With PET-OMat-S (machine-learned potential), we obtain for Sr₂As(100) surface (space group I4/mmm) (7.1 Å film) a specific surface energy of 0.38 J m-2.
With DFT-r2SCAN, we obtain for NiLaBN(100) surface (space group P4/nmm) (3.7 Å film) a specific surface energy of 1.56 J m-2.
Calculations on Cu₂Si(101̄0) surface (space group P6̄2m) (4.0 Å film) with DFT-PBEsol yield a specific surface energy of 1.37 J m-2.
Calculations on BiGaSr(100) surface (space group Pnma) (12.5 Å film) with DFT-HSE06 (remark: doubtful: it includes the strain energy of another functional's geometry) yield a specific surface energy of 0.68 J m-2.
Calculations on IrCr(100) surface (space group Pmma) (8.3 Å film) with rMS-RPBEl (remark: doubtful: it includes the strain energy of another functional's geometry) yield a specific surface energy of 2.68 J m-2.
With DFT-HSE06, we obtain for CoNb(010) surface (space group Pnma) (7.9 Å film) (remark: doubtful: it includes the strain energy of another functional's geometry) a specific surface energy of 2.82 J m-2.
Calculations on Sn₆CuAu₅(101̄0) surface (space group P3̄1m) (6.4 Å film) with DFT-PBEsol yield a specific surface energy of 0.81 J m-2.
With DFT-HSE06, we obtain for Sn₃In₃Au₃Pd(112̄0) surface (space group P3m1) (8.9 Å film) (remark: doubtful: it includes the strain energy of another functional's geometry) a specific surface energy of 0.72 J m-2.
Calculations on MoTi₃C₃N(112̄0) surface (space group R3m) (7.6 Å film) with DFT-PBEsol yield a specific surface energy of 3.37 J m-2.
With SCAN+rVV10, we obtain for CuIr₄(101) surface (space group I4/m) (6.4 Å film) (remark: doubtful: it includes the strain energy of another functional's geometry) a specific surface energy of 3.38 J m-2.
With DFT-HSE06, we obtain for Sn₇Y₃(100) surface (space group Cmmm) (4.4 Å film) (remark: doubtful: it includes the strain energy of another functional's geometry) a specific surface energy of 0.79 J m-2.
With N12, we obtain for Ti₈Si(100) surface (space group I4/mmm) (17.2 Å film) (remark: doubtful: it includes the strain energy of another functional's geometry) a specific surface energy of 2.24 J m-2.
With MACE-MPA-0 (machine-learned potential), we obtain for the (11-20) surface of Ga3Al2P3Sb2 (space group R3m) (6.1 Å film) a specific surface energy of 0.52 J m-2.
Calculations on InCu₄Mn(101̄0) surface (space group P6₃mc) (12.7 Å film) with DFT-PBEsol yield a specific surface energy of 1.51 J m-2.
Calculations on Sn₅CdSe₆(010) surface (space group C2/m) (12.5 Å film) with PET-OMat-S (machine-learned potential) yield a specific surface energy of 0.18 J m-2.
Calculations on Au₂Pd₈Te(110) surface (space group C2/m) (3.9 Å film) with r2SCAN+SOC (remark: doubtful: it includes the strain energy of another functional's geometry) yield a specific surface energy of 1.51 J m-2.